Simulation summary

HSEsol predicts that LaScPt2Zn (I-4m2) (-3% biaxial strain in the (001) plane) has a density of states within about 0.2 eV of the Fermi level of 0.457 states/eV per atom, an energy relative to the unstrained cell of 17.87 meV/atom and a mean in-plane stress, positive in tension of -5.176 GPa.